DFT results

formula  space group  system  experimental value  theory  result
cubic AuO  F-43m, No. 216  -  -  r²SCAN  total magnetic moment per atom 0.00 μB per atom
hexagonal CdK6O4  P63mc, No. 186  -  -  DD-RSH-CAM with spin-orbit coupling  theoretical minimum direct energy gap less the fundamental gap with the dielectric-dependent range-separated hybrid DD-RSH-CAM 0.02 eV
monoclinic FeRhSb6  C2/m, No. 12  -  -  r²SCAN+rVV10  maximum magnetic moment on an individual atom 1.51 μB; net magnetization 0.00 T; magnitude of the spin polarisation of the Fermi-level density of states 0.00 %; energy by which FM order is favored over the best competing order -23 meV per magnetic atom
tetragonal AgAsIn2S2  I-4m2, No. 119  -  -  r²SCAN  ρ 5.09 g/cm^3; ΔE vs. competing phases 33 meV/atom; E_coh per atom 3.23 eV atom⁻¹
Fe2Pt  I4/mmm  -  -  r²SCAN  compression modulus 197 GPa
tetragonal Ge10Sc11  I4/mmm, No. 139  -  -  r²SCAN+rVV10  modulus of elasticity in shear 59 GPa; Young's modulus E 147 GPa
α-trimagnesium dinitride  -  -  band gap = 2.8 eV (anti-bixbyite)  GW (G0W0@r²SCAN)  theoretical E_gap 3.29 eV
Ni4AlGe3  Cm  (100) surface, no spin  -  r²SCAN  surface energy 1.26 J/m^2
orthorhombic B4TiV  Immm, No. 71  -  -  r²SCAN  compression modulus 277 GPa
ScSb3Te6  R-3m  -  -  the single-layer tool (HSE06, on r²SCAN+rVV10's structure)  isolated monolayer bandgap (HSE06) 1.14 eV
tetragonal SeSnY2  I41/amd, No. 141  -  -  RPBE  Ead of H using RPBE 0.14 eV
orthorhombic Ba5O2P2  Ima2, No. 46  -  -  r²SCAN+rVV10  total magnetic moment per atom 0.00 μB per atom